Simulation summary

reactant complex of the gas-phase protolysis Hf(N(CH3)2)3Cp + N2H4 → Hf(N(CH3)2)2(NH2NH)Cp + HN(CH3)2, calculated as a singlet; ωB97M-V//ωB97X-D3(BJ) (remark: not checked against measurements); ΔH(298 K) relative to separated reactants: -43.4 kJ/mol
amorphous oxide of In and Zn in the atomic ratio 2:1, O atom (bonded to 2 In and 2 Zn; 3.67 Å from the defect) at an O vacancy holding one H (charge +1; as H on metal; the missing O was bonded to 3 In and 1 Zn; nearest metals In at 2.3 Å, In at 2.4 Å, In at 2.4 Å, Zn at 2.7 Å and In at 2.9 Å); DFT-r2SCAN (remark: such values missed their lab check; a learned potential made the glass; the structure isn't a minimum in HSE06; includes a lasting rearrangement of the glass); C_Q(¹⁷O): 2.50 MHz; asymmetry parameter η of the electric field gradient tensor: 0.50